Simulation summary

HoLiS2 [R-3m] / r²SCAN / crystallographic density Dx: 4.87 g/cm³ / decomposition energy (negative if stable): -59 meV per atom
MgTi3C2N2 [R-3m], dilute Cu solute / r²SCAN / solution enthalpy ΔH_sol of copper: 2.86 eV / Cu solution enthalpy at saturation: 2.97 eV / change in supercell volume due to one Cu atom: 9.7 Å³ / solution enthalpy difference (at saturation minus from the element): 0.11 eV
AgLaCa2AsBr5 [P-3m1] / r2SCAN+rVV10 / formation enthalpy: -1.91 eV per atom
MgCaAsN3 [Cc], aluminum-for-magnesium substitution / the study of a defect in HSE06 (with r2SCAN's lattice and size correction) / HSE06 depth of the Al donor level below the CBM: 0.70 eV / HSE06 defect acceptor level above the VBM: 3.49 eV / HSE06 depth of the defect's deepest level from the nearer band edge: 0.70 eV
ScBiO4 [P2/c], (101) slab / DD-RSH-CAM, as a correction to r2SCAN+rVV10 (remark: about 1.3 eV less on a face of like energy) / ionization energy (IE) calculated with the DD-RSH-CAM hybrid functional: 8.73 eV / E_vac − E_CBM (DD-RSH-CAM): 5.25 eV
Al4MgB2O10 [P2_1/c] / r²SCAN / formation enthalpy: -3.09 eV per atom
AlSiO3 [P-31m] / HSE / calculated band gap: 6.82 eV
tin difluoride (SnF2) [Pbcn] / DD-RSH-CAM with spin-orbit coupling / calculated lowest direct band-to-band transition energy minus band gap in DD-RSH-CAM: 0.45 eV
Bi6Au7CoSb10 [R-3], (01-12) slab / the study of adsorption in HSE06 (starting from r2SCAN's structures) / HSE06 adsorption energy of COOH: -0.76 eV / HSE06 adsorption energy of HCOO: -1.08 eV / ΔEad(COOH) − ΔEad(HCOO) from hybrid DFT (HSE06): 0.32 eV
1T-vanadium(IV) sulfide / HSE / calculated smallest direct band-gap energy Eg,dir: 0.83 eV
Th5Si4 [P6/mmm] / r²SCAN / volume: 24.8 A^3/atom
diboron trioxide (B2O3) [R-3c] / HSE / calculated band gap: 6.73 eV [experimental value: B2O3 (amorphous): optical gap 7.2 eV]
cadmium oxyorthosilicate (Cd3SiO5) [P4/nmm] / r²SCAN / shear modulus μ: 45 GPa / modulus of elasticity: 121 GPa
RhIrP [P42/mmc] / r²SCAN / crystallographic density Dx: 12.83 g/cm³ / decomposition energy (negative if stable): -1 meV per atom / cohesive energy (E_coh): 5.98 eV per atom / electronic density of states at the Fermi level N(EF): 0.27 per eV per atom
AlZn2CuSe4 [I-42m], (001) slab / r2SCAN+rVV10 / surface energy σ: 0.70 J/m2
ZnCo2Hf [Fm-3m] / r²SCAN / formation enthalpy: -0.25 eV per atom